Simulation summary

compound; symmetry; method; calculated minimum vertical band gap [eV]
tetragonal CsTlF2; P4/mmm; HSEsol; 4.444